DFT results

clean Mo(110) surface versus an a-SiO$_2$ surface with 4.1 OH groups per nm², initial uptake of Mo(CO)6 after the inhibitor trimethoxy(phenyl)silane (100 Pa; a layer with a one-molecule gap in each cell wherever it stays), precursor pressure of 10 Pa; transition-state theory on rev-vdW-DF2//r2SCAN+rVV10 (no better than guessing on published processes) (remark: this method missed its lab check on sticking probabilities; first steps on ideal surfaces, not a film's selectivity; one patch of a glass that a learned potential made; the slab has a lower form; this approach missed its lab check on selectivity; uptake on Mo(110) may be too high); log10 of the relative uptake rate on Mo(110) versus SiO$_2$ at 150 °C 11.6; log10 of the relative uptake rate on Mo(110) versus SiO$_2$ at 250 °C 10.3; log10 of the relative uptake rate on Mo(110) versus SiO$_2$ at 350 °C 9.3